When N2O4ScSi2Y (space group P-1, triclinic) is calculated with DFT (r2SCAN), the bulk modulus is 134 GPa.

When AuBaSbTe3 (space group P21/c, monoclinic) is calculated with DFT (r2SCAN), the bulk modulus is 25 GPa.

When Li2O2 (space group P-62m) is calculated with DFT (r2SCAN), the static dielectric constant is 8.4.

When BNbO4 (space group I41/amd, tetragonal) (temperature: 300) is calculated with hybrid DFT (HSE06), the lattice thermal conductivity in its best direction at 300 K by the Boltzmann equation in HSE06 is 49.65 W/(m K), the mean lattice thermal conductivity with one isotope of each element at 300 K by the Boltzmann equation in HSE06 is 40.73 W/(m K), the share of the heat-carrying phonons' scattering that is by four-phonon collisions at 300 K by the Boltzmann equation in HSE06 is 2.4 %, the free path beyond which half of the heat is carried at 300 K by the Boltzmann equation in HSE06 is 109.8 nm, the lattice thermal conductivity along a at 300 K by the Boltzmann equation in HSE06 is 35.98 W/(m K) and the lattice thermal conductivity along b at 300 K by the Boltzmann equation in HSE06 is 35.98 W/(m K).

When CrFeAl4 (space group Cmmm) is calculated with revTPSS, the formation energy is -0.16 eV per atom.

When the (100) surface of beta-NaVO3 (space group Pnma) is calculated with r2SCAN+rVV10, the surface energy is 0.40 J/m².

When Ca6FNSn2 (space group Fm-3m, cubic) is calculated with DFT (r2SCAN), the net magnetic moment is 0.00 μB per atom.

When TiMoC2 (space group I41/amd) is calculated with DFT (PBEsol), the calculated band gap is 0.00 eV.

When PrRbSe4Si (space group P21, monoclinic) is calculated with hybrid DFT (HSE06) (remark: 4f levels left out), the calculated band gap is 2.97 eV.

When Ba2Nb12O32Ta3 (space group R3, rhombohedral) is calculated with DFT (r2SCAN), the volume is 12.8 Å³ per atom.

When SeTeW (space group P63mc, hexagonal) (carriers: holes) is calculated with a model fitted to full electron-phonon transport (PBEsol, on bands fitted to HSE06's, with spin-orbit coupling), the best power factor with holes, as a mean over directions, by a model fitted to full matrix elements is 29 μW/(cm K²).

When AgLi7Mg6Pd6Sn7 (space group R3, rhombohedral) (wavelength: 633, thickness: 10) is calculated with r2SCAN+rVV10, the contrast of the reflectance between polarisations at 633 nm is 2 points and the redness a* less yellowness b* is 67.

We ran DFT (r2SCAN) on Si5Sn (space group P-3m1, trigonal) and found that its shear modulus is 56 GPa and its Young's modulus is 137 GPa.

We ran r2SCANh on Br3I3Zn2 (space group C2, monoclinic) and found that its electronic permittivity is 3.83, its lowest optical vibration at Γ is 33 cm⁻¹ and its highest vibration at Γ, with the longitudinal shift is 229 cm⁻¹.

When ClMoN (space group Pmmn, orthorhombic) is calculated with DFT (r2SCAN), the shear modulus is 31 GPa and the Young's modulus is 76 GPa.

We ran r2SCAN+U on AlMoO3 (space group R3m, rhombohedral) (temperature: 300) and found that its share of the heat-carrying phonons' scattering that is by four-phonon collisions at 300 K by the Boltzmann equation in r2SCAN+U is 7.8 % and its free path beyond which half of the heat is carried at 300 K by the Boltzmann equation in r2SCAN+U is 85.8 nm.

When AsRhSe (space group P213, cubic) is calculated with r2SCAN+rVV10, the bulk modulus is 149 GPa.

When Co2CuO4 (space group I41/amd, tetragonal) is calculated with DFT (r2SCAN), the volume is 9.2 Å³ per atom.

When CdSe2 (space group Pnnm, orthorhombic) is calculated with r2SCAN+rVV10, the density is 5.97 g/cm³ and the cohesive energy is 2.67 eV/atom.

We ran DFT (r2SCAN) on MoN (space group P-6m2) (spin-orbit: if heavy) and found that its phonon-limited resistivity at 300 K along the best direction is 20.73 μΩ cm, its ratio of the highest to the lowest resistivity by direction is 4.27, its phonon-limited resistivity at 77 K by Ziman's formula in r2SCAN, with any correction for spin-orbit coupling is 3.13 μΩ cm, its rise of the phonon-limited resistivity with temperature at 300 K in r2SCAN, with any correction for spin-orbit coupling is 0.411 % per K, its Drude lifetime of the electrons at 300 K in r2SCAN, with any correction for spin-orbit coupling is 4.9 fs and its plasma energy in r2SCAN, with any correction for spin-orbit coupling is 5.98 eV.

When Sn2TaSe2 (space group Fmm2) is calculated with rev-vdW-DF2, the volume is 24.3 Å³ per atom.

We ran DFT (r2SCAN) on Y6Al2CH (space group Fm-3m, cubic) and found that its shear modulus is 44 GPa and its Young's modulus is 108 GPa.

We ran r2SCAN+D4 on La2HPO2 (space group Cmcm) and found that its volume is 17.4 Å³ per atom.

We ran hybrid DFT (HSE06) on AlCa2LuO18Sn5Sr3 (space group P21/m, monoclinic) and found that its density is 6.46 g/cm³ and its energy above competing phases is 98 meV/atom.

We ran a learned potential, on a structure that the potential relaxed and DFT didn't on GeIr2Sn (space group Pmmn, orthorhombic) and found that its volume by a learned potential, on a structure that it relaxed and DFT didn't is 17.20 Å³ per atom, its formation energy by a learned potential, on a structure that it relaxed and DFT didn't is -0.294 eV per atom and its energy above rivals by a learned potential, on a structure that it relaxed and DFT didn't is 34 meV per atom.

We ran r2SCAN+U on Cu5O9Pt4 (space group I-42m, tetragonal) and found that its calculated least direct gap is 1.13 eV and its calculated band gap with spin-orbit coupling is 1.04 eV.

When fluorite-type Ga2Pt is calculated with DFT (r2SCAN), the formation energy is -0.63 eV per atom.

When BiSbCl6 (space group Pmn21) is calculated with r2SCAN with the gap of HSE06, with independent particles, the film's extinction coefficient k at 193 nm is 1.64 and the film's refractive index n at 193 nm is 2.08.

When ScPtIn (space group P-62m) is calculated with DFT (r2SCAN), the formation energy is -1.03 eV per atom.

When MgPdSn (space group F-43m, cubic) (wavelength: 633, thickness: 10) is calculated with DFT (PBEsol), the contrast of the reflectance between polarisations at 633 nm is 0 points.

We ran DFT (r2SCAN) on MgCo2O4 (space group Fd-3m) (temperature: 300, grain: 2000) and found that its lattice thermal conductivity along c at 300 K by the Boltzmann equation in r2SCAN is 64.19 W/(m K).

We ran DFT (PBEsol) on PPtW (space group Pnma, orthorhombic) and found that its formation energy is -0.20 eV per atom.